DFT results

| Formula | Symmetry | Case | Functional | Remark | Result |
|---|---|---|---|---|---|
| bare Mo(110) | - | surface Mo atom (bonded to H and 10 Mo; level with the adsorbate-free surface's top heavy atom; one of 3 alike) beside reacted HBr (split into Br (on Mo) and H (on Mo)), coverage 0.89 per nm² | r2SCAN+rVV10 | other products may be lower | bond length Mo-H 2.04 Å; shortest bond length Mo-Mo 2.67 Å; longest bond length Mo-Mo 3.15 Å |
| amorphous Al$_2$O$_3$ with 7.2 OH/nm² | - | reaction O-[C3H9Si]* + MoO2Cl2 → O-MoOCl2(O[C3H9Si])* at a full inhibitor layer of (dimethylamino)trimethylsilane (bound by SiMe3(NMe2) + H* → SiC3H9* + C2H7N; 2.7 per nm²), less one molecule per cell,, at a gas pressure of 10 Pa, in a 1.11 nm² simulation cell | transition-state theory on optB88-vdW//r2SCAN+rVV10 | not checked against measurements; from a constrained structure, not a true saddle; one patch of a glass that a learned potential made; the product can fall back, so it assumes a further step that takes 1 s; the slab has a lower form; with estimated vibrations | log10 of the net rate per site in s⁻¹, ignoring competing reactions (250 °C) -3.2; log10 of the net rate per site in s⁻¹, ignoring competing reactions (400 °C) -3.3; log10 of the net rate per site in s⁻¹, ignoring competing reactions (550 °C) -5.1 |
| gaseous TiCp(NMe2)⁻ | - | quartet, anion of: (cyclopentadienyl)(dimethylamido)titanium | ωB97X-D3(BJ) | a ground state's spin is unsure; more diffuse functions might bind the anion more | Hirshfeld charge on the Ti atom 0.03 e; Hirshfeld charge on the cyclopentadienyl ligand -0.56 e; Hirshfeld charge on the dimethylamido ligand -0.47 e; Hirshfeld spin population on the Ti atom 2.38; Hirshfeld spin population on the cyclopentadienyl ligand 0.50; Hirshfeld spin population on the dimethylamido ligand 0.12 |
| BCl(OH$_2$)⁻ + Cl dissociation channel of electron attachment to an isolated BCl$_2$(OH$_2$) molecule | - | - | B2GP-PLYP-D3(BJ)//ωB97X-D3(BJ) | not checked against measurements | thermochemical threshold energy at 0 K 3.31 eV |
| gas-phase dissociative electron attachment e⁻ + Ni(EtCp)(OH) → Ni(EtCp) + OH⁻ | - | - | ωB97M-V//ωB97X-D3(BJ) | not checked against measurements | thermochemical threshold energy at 0 K 2.33 eV |
| Ti-site co-substituted BaTiO$_3$ perovskite (1 Y + 1 Ta, 8-f.u. cell) | - | most stable of the configurations tested, unstressed, monoclinic Cm | r2SCAN+rVV10 | not checked against measurements | mean bond length of Y 2.195 Å; shortest bond of Y 2.185 Å; effective coordination number of Y 6; largest displacement of Y from its ideal site 0.06 Å; largest displacement of O from its ideal site 0.19 Å |
| an isolated pair of neutral Ag and Ir atoms | - | lowest electronic state found, spin-unrestricted | scalar-relativistic Hartree-Fock | unlike r2SCAN's | net number of unpaired spins (0.7 Å apart) 2; net number of unpaired spins (1.2 Å apart) 4; net number of unpaired spins (1.3 Å apart) 4; net number of unpaired spins (1.6 Å apart) 4 |
| removal of one neutral hydrogen atom from a free, rearranged RuH$_2$F$_2$⁺ ion to leave RuHF$_2$⁺ | - | - | ωB97M-V//ωB97X-D3(BJ) | not checked against measurements | dissociation energy at 0 K 3.94 eV |
| amorphous TiO2 | - | one He atom, at one cell's bottleneck, in a ring of 5 Ti and 5 O atoms, centred 1.73 Å from the nearest atom of the undisturbed glass, closest contact He to O 2.04 Å, at the transition state | r2SCAN+rVV10 | a learned potential made the glass | harmonic wavenumber of the guest with the glass held still (highest mode) 760 cm-1; harmonic wavenumber of the guest with the glass held still (2nd highest mode) 540 cm-1 |
| CH$_3$CN on the mixed cobalt/silicon-terminated CoSi (100) surface | - | - | rev-vdW-DF2 | - | zero-point energy change on adsorption 0.04 eV; net Bader charge on the adsorbate -0.68 e; work function change on adsorption (one adsorbate per 1.17 nm²) -0.60 eV; highest harmonic wavenumber of the adsorbate 3030 cm-1 |
| polar orthorhombic (Pca21) ZrO2 with Y on 6.25% of the cation sites, compensating vacancies on 1.56% of the O sites and uncompensated vacancies on 1.56% of the O sites | - | stress-free, one quasi-random Zr30Y2O62 cell, single domain, axis 1 the long one and 3 along the polarization as counted from fluorite | LDA | not checked against measurements | elastic constant C44 78 GPa; elastic constant C55 78 GPa; elastic constant C66 106 GPa |
| molybdenum interstitial in amorphous Si$_4$O$_5$N$_2$ | - | q = 0, average of the lowest-energy sites of the cells | PBEsol on r2SCAN geometries | not checked against measurements; a learned potential made the glass | solution energy (against bulk Mo) 3.88 eV; solution energy (against a free Mo atom) -3.24 eV |
| H interstitial near the interface of fully strained Al$_{0.25}$Ga$_{0.75}$As on GaAs(001) | - | 5.6 Å into the Al0.25Ga0.75As from interface 1, bonded to 1 As + 1 Ga at charge +1, bonded to 1 Al at charge -1 | HSE06 | one site in one model; this method missed its lab check; includes rebonding | mass-weighted displacement ΔQ between the charge states (+1/-1) 9.0 amu^½ Å |
| tin-doped R3m InGaZnO$_4$ with a dopant concentration of 1.4×10²¹ cm⁻³ (11.1% of the indium sites) | - | non-SOC calculation, crystal with distinct Ga and Zn layers, ordered array of charge-neutral dopants, undoped lattice constants from r2SCAN | TASK on r2SCAN geometries | not checked against measurements | number of free electrons per dopant 1 |
| gaseous B(CH2Ph)Cl2⁺ | - | doublet, cation of: (benzyl)dichloroborane | ωB97X-D3(BJ) | - | Hirshfeld charge on the B atom 0.19 e; Hirshfeld charge on the benzyl ligand 0.81 e; least positive Hirshfeld charge on one Cl atom -0.02 e; most positive Hirshfeld charge on one Cl atom 0.01 e; Hirshfeld spin population on the B atom 0.04; Hirshfeld spin population on the benzyl ligand 0.94 |
| gaseous [Ga(SMe)3]2 | - | - | PBE0-D3(BJ) | - | shortest Ga-S distance (centre to ligand) 2.214 Å; longest Ga-S distance (centre to ligand) 2.395 Å; intrinsic atomic orbital charge on the central Ga 0.40 e; Bader charge on the central Ga 1.31 e; distance between the two central atoms 3.190 Å |
| zinc blende SiC | - | I replacing C, defects of charge +3 at 1×10²⁰ cm⁻³, 300 K, single-mode relaxation time approximation, no scattering by free electrons or holes | PBEsol (partly with r2SCAN force constants) + T-matrix and Boltzmann transport | the same calculation in r2SCAN missed its lab check on dopants that give free carriers; the defect's scattering is probably a little low; may not be converged in the phonon mesh; from a small supercell, whose images affect the defect strongly | phonon frequency (below which 50% of the heat is carried) 2.6 THz; phonon mean free path (below which 50% of the heat is carried) 320 nm |
| (Al, Ta) co-doped anatase TiO$_2$ (2 Al_Ti + 2 Ta_Ti in 8 f.u.) | - | lowest-energy config. found, stress σ = 0 | r2SCAN+rVV10 | this method missed its lab check; these methods wrongly put other TiO2 phases below rutile | energy relative to the rutile phase 8.2 meV per formula unit |
| tetragonal Ti-Al compound TiAl$_3$ | I4/mmm, tetragonal | bound F–vacancy pair, with the vacancy on the Ti site,, F coordinated by 3 Al, vacancy formation energy included, F referenced to F$_2$ gas and removed Ti to elemental Ti | PBEsol on rescaled r2SCAN geometries | not checked against measurements | solution energy (without zero-point energy) -0.34 eV; solution energy (with zero-point energy from r2SCAN) -0.33 eV |
| the gas-phase protolysis Ir(acac)(CO)2 + H2O2 → Ir(OOH)(CO)2 + Hacac | - | Hacac: acetylacetone (enol), acac: acetylacetonate | transition-state theory with Eckart tunneling on ωB97M-V//ωB97X-D3(BJ) | this method missed its lab check on rates; part of the path wasn't followed, so the barrier may be higher | log10 of the rate constant in cm³ molecule⁻¹ s⁻¹ (100 °C, high-pressure limit) -22.5; log10 of the rate constant in cm³ molecule⁻¹ s⁻¹ (200 °C, high-pressure limit) -19.5; log10 of the rate constant in cm³ molecule⁻¹ s⁻¹ (300 °C, high-pressure limit) -18.3; log10 of the rate constant in cm³ molecule⁻¹ s⁻¹ (400 °C, high-pressure limit) -17.6 |
| tetragonal HfSiO$_4$ | I4$_1$/amd, tetragonal | O-site vacancy complexed with F replacing O, in the lowest-energy configuration along its migration path | r²SCAN | a rival form or path lies close; not checked against measurements | relaxation volume (charge +1, Fermi level at the valence band top) -2.8 Å³; relaxation volume (charge +1, Fermi level at the conduction band bottom) 1.1 Å³ |
| fragmentation pathway [MoSCl$_2$]⁺ → MoCl$_2$ + [S]⁺ (gas phase) | - | - | ωB97M-V//ωB97X-D3(BJ) | not checked against measurements | dissociation energy at 0 K 5.97 eV |
| amorphous Si:H at 10 at.% H concentration (cell composition H$_{12}$Si$_{108}$) | - | one N2 molecule, guest stationary in the most stable position of one cell, its centre 2.35 Å from the nearest atom of the empty glass, nearest guest–host pair N–H at 2.35 Å | r2SCAN+rVV10 | a learned potential made the glass; for the intact gas, which may also react with the glass | Bader charge of the molecule -0.08 e; bond length in the molecule 1.115 Å; largest displacement of an atom of the glass 0.16 Å; strain energy of the glass 0.07 eV |
| gas-phase dissociation Ru(allyl)Br(CO)3⁺ → Ru(allyl)Br(CO)2⁺ + CO | - | - | ωB97M-V//ωB97X-D3(BJ) | not checked against measurements | dissociation energy at 0 K 1.22 eV |
| formation of GaBr$_3$⁻ and neutral GaBr$_3$ by DEA to gaseous [GaBr$_3$]2 | - | - | ωB97M-V//ωB97X-D3(BJ) | not checked against measurements | thermochemical threshold energy at 0 K -1.13 eV |
| cubic zirconium nitride (ZrN) | Fm$\bar{3}$m, cubic | (111) coherent twin boundary with a cation twin plane | r²SCAN | rough | expansion normal to the fault 0.08 Å |
| the gas-phase dissociative electron attachment e⁻ + Rh(SiH3)(CO)2 → Rh(SiH3)(CO)⁻ + CO | - | - | ωB97M-V//ωB97X-D3(BJ) | not checked against measurements | thermochemical threshold energy at 0 K -0.01 eV |
| fluorinated β-Ga$_2$O$_3$(010) with 11.6 F/nm² | - | reaction Ga* + F* + Si(CH3)3(OCH3)(g) → Ga(OCH3)* + SiF(CH3)3(g) at a top Ga atom (originally bonded to 3 F and 2 O), cell area 1.37 nm² | RPBE//r2SCAN+rVV10 | not checked against measurements; the surface is metastable, as it has a lower form | reaction energy of the ligand's uptake -0.57 eV |
| non-crystalline In–Ga–Zn oxide with [In]:[Ga]:[Zn] = 2:1:1 | - | In atom (bonded to 6 O; 2.58 Å from the defect) at interstitial H (charge +1; as a hydroxyl; nearest metals Zn at 2.4 Å, Ga at 2.5 Å, In at 2.6 Å, In at 2.7 Å and In at 2.7 Å) | HSE06 on r2SCAN geometries | such values missed their lab check, which had only other elements; a learned potential made the glass; the sign means little, as η is near 1 | quadrupole coupling C_Q of ¹¹⁵In -234 MHz |
| adsorbate-free Ir(111) | - | C atom (bonded to O and Mo; one of 3 alike) of intact adsorbed Mo(CO)6, surface concentration Γ = 0.98 nm⁻² | PBEsol ΔSCF on r2SCAN+rVV10 geometries | its lab check passed, but had no case like this; at best metastable, as a reacted form is lower | core-level C 1s binding energy (from the Fermi level, calibrated to one measured line) 285.68 eV |
| gas-phase protolysis CoCp2 + HI → CoCpI + CpH | - | - | ωB97M-V//ωB97X-D3(BJ) | this method missed its lab check on activation energies | transition-state enthalpy at 298 K (relative to the separated reactants, doublet path, step 1 of 2) 65.5 kJ/mol |
| Ta(HF)(NH)F adsorbed on N-terminated ε-TaN(10-11) | - | - | rev-vdW-DF2 | - | N-H bond length within the adsorbate 1.02 Å |